Calculated properties

compound; case; method; remark; result
amorphous InGaZnO4 (a-InGaZnO4); "O atom (bonded to 1 In, 1 Ga and 1 Zn; to 1 In, 1 Ga and 2 Zn without the defect; 2.51 Å from the defect) at interstitial H (charge -1; as a hydroxyl; nearest metals Zn at 2.5 Å, Zn at 2.6 Å, In at 2.6 Å, In at 2.8 Å and Ga at 2.9 Å)"; HSE06 on r2SCAN geometries; "such values missed their lab check; a learned potential made the glass; metals trap two of the electrons, and in HSE06 such forms are almost never as stable as charge +1; includes a lasting rearrangement of the glass; the sign means little, as η is near 1"; ¹⁷O quadrupolar coupling constant C_Q 2.60 MHz
amorphous SiO2 with 4.1 OH per nm²; "etch step (*O)2Si(OH)2 + H2O(g) → (*O)Si(OH)3 + *OH (H2O breaking the Si-O back bond; once the site has reacted with 1 H2O), at the Si that starts bonded to O at 1.61, O at 1.63, O at 1.63 and O at 1.63 Å, whose 1.63 Å bond breaks, 1.45 nm² cell"; HSE06-D3(BJ)//r2SCAN+rVV10; "r2SCAN+rVV10 missed its lab check on barriers; one patch of a glass that a learned potential made; one site of one small amorphous model; the surface is metastable, as it has a lower form"; "activation energy from the adsorbed state 1.71 eV; E(TS) − E(separated reactants) 0.99 eV; back-reaction barrier 1.16 eV"
clean Ru(0001) surface; "H2 adsorbed on a full inhibitor layer of aniline (bound by aniline → C6H6N* + ½ H2; 1.9 per nm²), simulation cell cross-section 1.57 nm²"; transition-state theory on rev-vdW-DF2//r2SCAN+rVV10; r2SCAN+rVV10 missed its lab check on layers' densities and losses; "Arrhenius desorption activation energy of the intact molecule at 250 °C 0.33 eV; lg(k_des/s⁻¹), molecular desorption, T = 150 °C 11.2; lg(k_des/s⁻¹), molecular desorption, T = 250 °C 11.9; lg(k_des/s⁻¹), molecular desorption, T = 350 °C 12.4; lg(k_des/s⁻¹), molecular desorption, T = 450 °C 12.8"
diamond cubic silicon; pair made of a substitutional As impurity and a Si vacancy (As_{Si}–Vac_{Si}), lowest-energy structure taken separately for each charge; HSEsol; the spin is unsure; "acceptor ionization energy (-/0) 0.70 eV; ∂(ε(0/-1) − E_VBM)/∂P -43 meV/GPa; pressure coefficient of EC − ε(0/-1) 26 meV/GPa"
hydroxylated monoclinic HfO2(-111), with 2.3 terminal OH and 2.3 bridging OH per nm²; "C atom (in C4H13HfN2O; bonded to 3 H and N; one of 4 alike) of the adsorbed product of the step O-Hf(NMe2)3* + H2O → O-Hf(NMe2)2(OH)* + HNMe2 (earlier: Hf(NMe2)4 binds at O-H and loses NMe2 as HNMe2), coverage 0.76 per nm²"; r2SCAN ΔSCF on r2SCAN+rVV10 geometries; "not checked against measurements; the product may have lower forms"; "C 1s ΔBE (ref.: C bound to 3 H and 1 N in gaseous Hf[N(CH3)2]4) -0.70 eV; initial-state C 1s CLS vs C bonded to 3 H and N in Hf(NMe2)4(g) 0.52 eV; final-state contribution to the C 1s binding energy shift relative to C bonded to 3 H and N in gas-phase Hf(NMe2)4 -1.22 eV"